Computed values

Task: estimate the DFT (r2SCAN) result for MoZn3 (Pm-3m).
Answer: formation energy -0.08 eV/atom

Task: estimate the r2SCAN+rVV10 result for Ba2InSbSe5 (Cmc21).
Answer: formation energy -1.40 eV/atom

Q: What does DFT (r2SCAN) give for LaN2 (C2/c)?
A: The formation energy is -1.05 eV/atom.

Task: estimate the DFT (r2SCAN) result for SrCaCu4O4 (I-4m2).
Answer: formation energy -1.52 eV/atom